DFT results

Q: What does r²SCAN+rVV10 give for KAgAl2Cl8 (space group R-3, #148)?
A: The ⟨q_Bader⟩(K) is 0.90 e, the ⟨q_Bader⟩(Ag) is 0.66 e, the ⟨q_Bader⟩(Al) is 2.46 e and the ⟨q_Bader⟩(Cl) is -0.81 e.

Task: estimate the r²SCAN result for V3Ni2Rh3 (space group Pmmm, #47).
Answer: ⟨q_Bader⟩(V) 1.01 e, ⟨q_Bader⟩(Ni) -0.37 e and ⟨q_Bader⟩(Rh) -0.77 e

Q: What does r²SCAN give for LaNi9Ge4 (space group I4/mcm)?
A: The ⟨q_Bader⟩(La) is 1.61 e, the ⟨q_Bader⟩(Ni) is -0.17 e and the ⟨q_Bader⟩(Ge) is -0.01 e.

Task: estimate the r²SCAN result for SrPt2ZnIn (space group I-4m2, #119).
Answer: ⟨q_Bader⟩(Sr) 1.45 e, ⟨q_Bader⟩(Pt) -1.21 e, ⟨q_Bader⟩(Zn) 0.37 e and ⟨q_Bader⟩(In) 0.60 e

Q: What does r²SCAN+rVV10 give for Y2SnSe (space group I41/amd, #141)?
A: The ⟨q_Bader⟩(Y) is 1.71 e, the ⟨q_Bader⟩(Sn) is -1.91 e and the ⟨q_Bader⟩(Se) is -1.51 e.

Q: What does r²SCAN+rVV10 give for BaCrC (space group P4/nmm, #129)?
A: The ⟨q_Bader⟩(Ba) is 0.75 e, the ⟨q_Bader⟩(Cr) is 1.05 e and the ⟨q_Bader⟩(C) is -1.70 e.

Task: estimate the r²SCAN+U result for Rb2Pu2O5 (space group P4/mmm, #123).
Answer: ⟨q_Bader⟩(Rb) 0.82 e, ⟨q_Bader⟩(Pu) 2.34 e and ⟨q_Bader⟩(O) -1.27 e

Q: What does r²SCAN give for V6AuSn (space group Pm-3, #200)?
A: The ⟨q_Bader⟩(V) is 0.54 e, the ⟨q_Bader⟩(Au) is -1.97 e and the ⟨q_Bader⟩(Sn) is -1.30 e.